| crystal | space group | system | experimental value | theory | remark | result |
|---|---|---|---|---|---|---|
| Bi₃SbSe₃Te₃ | - | atomically thin sheet | - | HSE06 | - | calculated widest gap near the Fermi level 1.231 eV; calculated gap between filled and empty levels 1.231 eV |
| ordered Al₀.₅In₀.₅N | R3m | point defect C_N (next to 3 Al and 1 In), 12.5% C | - | PBEsol | doubtful | net spin moment of the cell 0.341 μB; largest spin moment on one atom 0.109 μB |
| BC8 Si (001) | - | 6.7 Å film, hydrogen-capped | - | LDA | - | electron affinity 3.62 eV |
| ordered Cd₀.₅Zn₀.₅S (11-20) | R3m | 9.8 Å film | - | PBEsol | - | mean distance to the nearest neighbour 2.360 Å; distance between the film's outermost nuclei 8.673 Å; shortest distance between two atoms 2.237 Å |
| SrSc₂ZrO₆ | Pmc2₁ | neutral point defect Scᵢ, 40-atom cell | - | r²SCAN+rVV10 | - | net spin moment of the cell 1 μB; largest spin moment on one atom 0.252 μB |
| EuS (001) | Fm-3m | 11.4 Å film | EuS (cubic, Fm-3m): work function = 3.3 eV | PBEsol | - | work function 2.60 eV |
| stishovite (SiO2) | P42/mnm | (100) surface, 8.4 Å film | SiO2 (amorphous): ionisation energy = 9.4 eV | PBEsol | - | ionization potential 8.68 eV |
| Si2GeSn | P-4m2 | Sb substituting for Si, 1 in 16 | - | PBEsol | - | calculated gap between filled and empty levels 0.000 eV |
| KFeCl3 | Pnma | (001) surface, 14.2 Å film | - | PBEsol | doubtful: the gap is so narrow that the bands may be crossed or inverted | calculated band gap 0.02 eV |
| ordered AlSe₀.₅S₀.₅ | P-6m2 | neutral point defect Al_Se, 32-atom cell | - | LDA | doubtful: the moment doesn't fit the electron count, so bands are partly filled on this k-mesh | calculated gap between filled and empty levels 0.000 eV |
| Al₃PAs₂ | Imm2 | point defect Cd_Al (next to 2 As and 2 P), 1 in 15 | - | PBE | - | substitution energy 1.59 eV |
| L12 MgAg₃ (111) | - | 4.7 Å film | - | r²SCAN+D4 | doubtful: it includes the strain energy of another functional's geometry | surface energy 1.00 J/m² |
| orthorhombic MgSiN₂ (010) | - | 9.7 Å film | - | HSE06@PBE | - | electron affinity 2.13 eV |
| FeCoB | Fmmm | - | - | PBE | - | lattice constant a 4.185 Å; lattice constant b 7.030 Å; lattice constant c 7.207 Å |
| ordered GeAs₀.₅P₀.₅ | - | atomically thin sheet | - | PBE | - | energy of formation -0.03 eV per atom |
| Zr₄Al₂CN | P-3m1 | point defect H_C, 1 in 4 | - | LAK | - | density of states within about 0.4 eV of the Fermi level 0.409 states/eV per atom |